DFT results

Compound & System & Method & Remark & Result \\
\hline
H-covered Si(001)-2×1, with one C atom just under the site & reaction PH3(g) + H* → PH2* + H2(g) (exchange with a surface group; the two bonds swap partners) at a surface Si atom, 2.36 nm² cell & HSE06-D3(BJ)//r2SCAN+rVV10 & not checked against measurements & forward reaction barrier from the adsorbed state 1.99 eV; relative energy of the transition state (zero = separated reactants) 1.71 eV; reverse barrier from the adsorbed products 2.09 eV; max(Ej − Ei) over all states i and later states j of the reaction path, including the desorbed state 1.99 eV \\
model SiOCH: methylated a-SiO₂, 2.8 Si-CH₃ nm⁻², 1.4 OH nm⁻² & reaction O-H* + CoCp(CO)2 → O-Co(CO)2* + CpH (CoCp(CO)2 = dicarbonyl(cyclopentadienyl)cobalt), 1.45 nm² cell & ωB97M-V//r2SCAN+rVV10 & r2SCAN+rVV10 missed its lab check on barriers; one patch of a glass that a learned potential made; the slab may have a lower form & transition-state energy relative to the adsorbed state 2.00 eV; ΔETS (vs. separated reactants) 1.19 eV \\
clean Si(001)-(2×1) surface & reaction Ge2H6(g) → Ge2H5* + H* (dissociative adsorption) at neighbouring atoms of two dimers in one row (bare Si and bare Si), 2.36 nm² cell & rev-vdW-DF2//r2SCAN+rVV10 & r2SCAN+rVV10 missed its lab check on barriers & forward reaction barrier from the adsorbed state 0.20 eV; relative energy of the transition state (zero = separated reactants) -0.47 eV; reverse activation energy 1.77 eV; energetic span of the reaction path (largest rise from any state to a later one) 0.20 eV \\
β-Si₃N₄(101̄0) (NH₂: 4.5 nm⁻², NH: 4.5 nm⁻²) & etch step (*N)3Si(NH2) + HF(g) → (*N)3SiF + NH3(g) (HF replacing NH2, with a neighbouring group of the surface as the proton's relay), 1.32 nm² cell & HSE06-D3(BJ)//r2SCAN+rVV10 & r2SCAN+rVV10 missed its lab check on barriers; a higher saddle may lie on the way; the saddle covers only part of the step & ΔE‡ relative to the adsorbed reactants 0.71 eV; transition state energy ETS referenced to the free reactants -0.14 eV; reverse barrier from the adsorbed products 1.24 eV \\
Ru(0001), with a quarter layer of O in hcp hollows (2×2) & reaction Hf(NMe2)4 → Hf(NMe2)3* + NMe2* (Hf(NMe2)4 = tetrakis(dimethylamido)hafnium), 1.01 nm² cell & rev-vdW-DF2//r2SCAN+rVV10 & r2SCAN+rVV10 missed its lab check on barriers; crowded by its periodic images; the saddle may be that of another motion & transition-state energy relative to the adsorbed state 0.36 eV; ΔETS (vs. separated reactants) -2.28 eV \\
otherwise clean Si₀.₅Ge₀.₅(001)-(2×1) coherently strained to Si (−2.0% strain) & reaction SiH2CH3* → SiH2* + CH3* (decomposition of an adsorbed fragment; the group's CH3 moves to a surface Si atom that is three or more bonds from its site, and its Si atom bonds to a surface Ge atom that is two bonds from its site) at the two atoms of one dimer (Si-SiH2CH3 and Si-H), 2.36 nm² cell & r2SCAN+rVV10 & this method missed its lab check on barriers; a state with two lone dangling bonds may have a lower, spin-polarized form; one random arrangement of the alloy & energy barrier measured from the start of the path 1.25 eV; reverse activation energy 1.46 eV \\
bare TiN(100) & reaction HfCl4 → HfCl3* + Cl* at a full inhibitor layer of bis(dimethylamino)dimethylsilane (bound by SiMe2(NMe2)2 → SiC4H12N* + C2H6N*; 1.1 per nm²), 1.78 nm² cell & optB88-vdW//r2SCAN+rVV10 & not checked against measurements; its electronic state is in doubt & transition-state energy relative to the adsorbed state 0.64 eV \\
uncovered Cu(111) surface & reaction Cl* + SiMe3* → SiMe3Cl (ligand's removal by a reducing agent's fragment; following SiMe3Cl → SiMe3* + Cl*; the grafted Si is bonded to three Cu of the surface), 0.88 nm² cell & RPBE//r2SCAN+rVV10 & not checked against measurements & barrier height 1.00 eV; reverse barrier from the adsorbed products 1.39 eV \\
clean Ge(001)-(2×1) surface & reaction SiH2Cl2(g) → SiHCl2* + H* (dissociative adsorption) at neighbouring atoms of two dimers in one row (bare Ge and bare Ge), 2.56 nm² cell & HSE06-D3(BJ)//r2SCAN+rVV10 & r2SCAN+rVV10 missed its lab check on barriers & forward reaction barrier from the adsorbed state 0.64 eV; relative energy of the transition state (zero = separated reactants) -0.07 eV; reverse activation energy 1.50 eV; energetic span of the reaction path (largest rise from any state to a later one) 0.64 eV \\